DFT results

α-quartz SiO2 [P3_221], fluorine–tin complex (F_{O}–Sn_{Si}), charge 0, spin 1/2, about C1 symmetry, nucleus: O with 1 Si at 1.59 Å and 1 Sn at 1.93 Å, 1.93 Å from the atom with the most spin by r²SCAN on HSE06 geometries → e²qQ/h for ¹⁷O -5.04 MHz, Voronoi atomic spin population ρ 0.108 electrons
monoclinic HfO2, arsenic substituting for hafnium (As_{Hf}), charge 0, spin 1/2, about C1 symmetry, nucleus: O with 1 As at 1.79 Å and 2 Hf at 2.13 to 2.18 Å, 1.79 Å from the atom with the most spin by r²SCAN on HSE06 geometries (remark: this charge is never the stable one) → e²qQ/h for ¹⁷O -6.11 MHz, Voronoi atomic spin population ρ 0.084 electrons